Q: What does GGA-PBEsol give for AgAuGa2Te8 (space group P-1)?
A: The calculated density is 7.817 g/cm3, the mean nearest-neighbour distance is 2.784 Å, the lattice constant a is 6.647 Å, the b lattice parameter is 6.689 Å, the unit-cell edge length c is 8.286 Å and the mean distance between the gallium site and the 6 closest atoms is 2.831 Å.

Task: estimate the HSE result for wurtzite cadmium selenide (space group #186) (-2.4% uniaxial strain along [1-100]).
Answer: conduction-band effective mass 0.11 mₑ
When unstrained CdSe (P63mc) is measured, the electron mass is 0.13 m_e (at Γ).

Q: What does PET-MAD-S 1.6 (machine-learned potential) give for NaLiBeGeSe4 (space group #82) (-0.5% uniaxial strain along [001])?
A: The atomic volume is 23.1 A^3/atom.

Q: What does GGA-PBEsol give for Ca4Zr3O10 (space group #139)?
A: The E_f is -3.19 eV per atom.

Q: What does PET-OMat-S+D3(BJ) (machine-learned potential) give for C9H10P2 (space group #4) (remark: doubtful: it relaxed to a cell whose proportions differ from the given one's by over 8%)?
A: The lowest q = 0 optical phonon frequency ν_opt (minus sign if imaginary) is 19.96 1/cm.

Task: estimate the GGA-PBEsol result for GdPdGe (space group #189).
Answer: magnetic moment 2.37 μB per atom

Task: estimate the mTASK result for Tl3Ga5C6 (space group #6).
Answer: DOS within ~0.4 eV of E_F 0.129 states/eV per atom

Q: What does GGA-PBEsol give for Mg2AgAlTe4 (space group I-42m)?
A: The elastic constant C33 is 53.57 GPa, the elastic constant C44 is 18.02 GPa, the ν_H is 0.354, the speed of sound (longitudinal, polycrystalline) is 3.646 km s⁻¹, the transverse sound velocity v_t of the polycrystalline aggregate is 1.735 km s⁻¹ and the Debye temperature Θ_D from the average sound velocity is 183.9 K.

Q: What does SevenNet-l3i5 (machine-learned potential) give for Sc4SiGe3 (space group Cm)?
A: The B_0 is 95 GPa.

Q: What does SevenNet-l3i5 (machine-learned potential) give for Rh2Ni7 (space group #69)?
A: The Hill shear modulus is 76.27 GPa, the Hill-averaged Young's modulus is 205.4 GPa, the ν_H is 0.347, the speed of sound (longitudinal, polycrystalline) is 5.784 km s⁻¹, the transverse sound velocity v_t of the polycrystalline aggregate is 2.802 km s⁻¹ and the Debye temperature Θ_D from the average sound velocity is 412.8 K.

Q: What does GGA-PBEsol give for ScMnCu2 (space group #123)?
A: The atomic orbital magnetic moment (most magnetic element) is 0.028 Bohr magnetons.

Q: What does M11 give for La3Y2ScO9 (space group P3m1)?
A: The calculated smallest direct gap is 10.27 eV.